gaseous NbCl5(OMe2); PBE0-D3(BJ); shortest Nb-Cl distance (centre to ligand): 2.250 Å; longest Nb-Cl distance (centre to ligand): 2.322 Å; Nb-O distance (centre to ligand): 2.317 Å; intrinsic atomic orbital charge on the central Nb: 1.32 e; Bader charge on the central Nb: 2.52 e